First-principles data

Q: What does rVV10 give for ZrSn2S4Se2 (space group No. 156) (under uniaxial strain of +3% in the [11-20] direction)?
A: The lowest optical phonon at the zone centre (negative if imaginary) is 21.09 cm⁻¹.

Task: estimate the HSE result for Cd2OSe (space group P3m1) (at 1 GPa).
Answer: lowest optical phonon at the zone centre (negative if imaginary) 37.83 cm⁻¹

Q: What does GGA-PBEsol give for Pb2Zn2SeSTe2 (space group No. 6)?
A: The lowest optical phonon at the zone centre (negative if imaginary) is 31.79 cm⁻¹.

Task: estimate the r²SCAN result for Pt3Cd (space group No. 221) (lattice fixed to that of Pt3In).
Answer: lowest optical phonon at the zone centre (negative if imaginary) 109.0 cm⁻¹, electron-phonon coupling constant λ 0.488 and electrons' mean free path at 300 K 6.379 nm